CH2OH adsorbed on N/Ti-terminated TiN(100); RPBE//rev-vdW-DF2 (remark: the same calculation in rev-vdW-DF2 missed its lab check); formation energy E$_f$ with respect to gaseous CH$_4$, H$_2$O and H$_2$ 1.93 eV